Simulation summary

Task: estimate the PBEsol+SOC + Landauer transport result for carbon at a Σ13 (510)[001] symmetrical tilt grain boundary in body-centered cubic tungsten (interstitial solute, 1.3×10¹⁴ atoms/cm²) (remark: the same calculation in r2SCAN missed its lab check on pure metals' clean boundaries; may not be converged).
Answer: specific resistance added to the clean boundary's 0.033 fΩ m², specific resistance 0.975 fΩ m², mean electron reflection probability 44.2 % and Landauer conductance per area 0.4534 ×10¹⁵ S/m²